formula; case; theory; remark; result
CH₃NCH_ads on nickel (111); -; rev-vdW-DF2; -; "net Bader charge of the adsorbate -0.40 e; work function change upon adsorption at one adsorbate per 0.85 nm² -0.94 eV; highest adsorbate normal-mode frequency (harmonic approximation) 3016 cm⁻¹"
Ni(CH₂CHCH₂)(CH₂CHCH)* on Al/Ni-terminated NiAl(110); -; rev-vdW-DF2; -; "net Bader charge of the adsorbate -0.76 e; work function change upon adsorption at one adsorbate per 0.94 nm² -0.92 eV; highest adsorbate normal-mode frequency (harmonic approximation) 3114 cm⁻¹"
Mo(CO)2* on Mo(321); -; rev-vdW-DF2; -; "net Bader charge of the adsorbate -1.95 e; work function change upon adsorption at one adsorbate per 1.11 nm² 0.19 eV; highest adsorbate normal-mode frequency (harmonic approximation) 1278 cm⁻¹"
WF adsorbate on the silicon-terminated (112) face of tetragonal-phase WSi₂; -; rev-vdW-DF2; -; "net Bader charge of the adsorbate 0.01 e; work function change upon adsorption at one adsorbate per 1.24 nm² 0.23 eV; highest adsorbate normal-mode frequency (harmonic approximation) 622 cm⁻¹"
CH₂CCC on a ScSi(010) surface terminated by both Sc and Si atoms (indexed with c < a < b); -; rev-vdW-DF2; -; "net Bader charge of the adsorbate -2.35 e; work function change upon adsorption at one adsorbate per 1.16 nm² 0.47 eV; highest adsorbate normal-mode frequency (harmonic approximation) 2974 cm⁻¹"
NH2 adsorbed on Ir(111) precovered with 7.8 NH per nm²; 1.03 nm² cell; rev-vdW-DF2; -; "net Bader charge of the adsorbate -0.37 e; adsorbate-induced work function change 0.14 eV; highest adsorbate normal-mode frequency (harmonic approximation) 3385 cm⁻¹"
SF₄(ads) on clean W(110); molecularly adsorbed at 0.88 per nm²; r2SCAN+rVV10; at best metastable, as a reacted form is lower in r2SCAN+rVV10; "net Bader charge of the adsorbate -0.06 e; work function shift upon adsorption -0.89 eV"
CH3CCHC(CH3)O adsorbed on Al/Sc-terminated Al3Sc(111); -; rev-vdW-DF2; -; "net Bader charge of the adsorbate -2.14 e; work function change upon adsorption at one adsorbate per 1.16 nm² -0.62 eV; highest adsorbate normal-mode frequency (harmonic approximation) 3032 cm⁻¹"
Ru(CH₂)_ads on ruthenium (0001); -; rev-vdW-DF2; -; "net Bader charge of the adsorbate -0.18 e; work function change upon adsorption at one adsorbate per 1.02 nm² -0.50 eV; highest adsorbate normal-mode frequency (harmonic approximation) 2971 cm⁻¹"
cyclo[C(CH₂CH₃)(SiCl)CHCHCHCH] on Si-terminated IrSi(011) (axes b < a < c); -; rev-vdW-DF2; -; "net Bader charge of the adsorbate -0.60 e; work function change upon adsorption at one adsorbate per 1.57 nm² -0.45 eV; highest adsorbate normal-mode frequency (harmonic approximation) 3106 cm⁻¹"
Mo₂N(001) slab (β phase, Mo/N termination) with Mo(NH₃)Cl₄ adsorbed; -; rev-vdW-DF2; -; "net Bader charge of the adsorbate -1.11 e; work function change upon adsorption at one adsorbate per 1.08 nm² -0.83 eV; highest adsorbate normal-mode frequency (harmonic approximation) 3460 cm⁻¹"
HNEtMe adsorbed on β-Si3N4(0001) with 6.0 NH2 and 6.0 NH per nm²; molecularly adsorbed at 0.67 per nm²; r2SCAN+rVV10; -; "net Bader charge of the adsorbate -0.01 e; vacuum level shift ΔE_vac due to adsorption 0.12 eV"